DFT results

Formula; Space group; Theory; ρλ along the worst axis [×10⁻¹⁶ Ω m²]
Zr6CP2; C2/m; r²SCAN; 32.7
Sr2CaAg2Al7; R-3m; r²SCAN; 22.2